Q: What does Meep, on r2SCAN with the gap of HSE06 give for Ca3SiO (space group Pnma)?
A: The 365 nm extinction ratio as a wire-grid polarizer is 26.4 dB and the transmission of the wire grid at 365 nm is 66 %.

Task: estimate the r2SCAN meta-GGA result for trigonal Na7Cr4O8 (space group P-3m1) (wavelength: 633, thickness: 10).
Answer: lowest plasma energy ħω_p over all polarisations 0.00 eV, second-highest principal plasma energy divided by the highest 0.99, optical transmission window width above the lowest-energy plasmon 1.13 eV, reflectance at 633 nm 39 %, localised surface plasmon Q factor (−ε1/ε2) for 633 nm light 0.00 and L* colour parameter 49

Q: What does r2SCAN meta-GGA give for tetragonal Li2LaY2Ga (space group P4/mmm)?
A: The ρ_calc is 4.28 g/cm^3, the decomposition energy (negative if stable) is 109 meV/atom, the cohesive energy Ec is 3.19 eV atom⁻¹ and the total density of states (TDOS) at EF is 0.74 per eV per atom.

Q: What does r2SCAN+rVV10 give for orthorhombic Ti3RuRh2SiP2 (space group Amm2)?
A: The shear modulus of elasticity is 102 GPa and the Young's modulus of elasticity is 265 GPa.

Q: What does AMSET (on HSE06's bands) give for orthorhombic In3As2P (space group Cmc2_1) (wavelength: 850, thickness: 1500, diameter: 30, bias: 3, gap: HSE06, bands: hse06, hole mobility: 200) (remark: with an input set by hand)?
A: The μe in the photodiode is 5480.5 cm²/Vs.

Task: estimate the r2SCAN meta-GGA result for hexagonal MnSi2CN2 (space group P6_3mc).
Answer: total magnetic moment per atom 0.0 Bohr magnetons per atom

Q: What does r2SCAN meta-GGA give for Zn3SnSb4 (space group I-42m)?
A: The total magnetic moment per atom is 0.0 Bohr magnetons per atom.

Q: What does Boltzmann equation in r2SCAN give for chalcopyrite BeGeAs2?
A: The relative coherence contribution to the lattice thermal conductivity at 300 K (BTE, r2SCAN) is 0.30 %, the lattice thermal conductivity anisotropy ratio κ_max/κ_min at 300 K (BTE, r2SCAN) is 1.03, the lattice thermal conductivity along the least conductive direction at 300 K (BTE, r2SCAN) is 45.17 W m-1 K-1, the mean relative phonon linewidth at 300 K (BTE, r2SCAN) is 0.24 % and the directionally averaged lattice thermal conductivity κL at 300 K from the r2SCAN phonon BTE is 46.10 W m-1 K-1.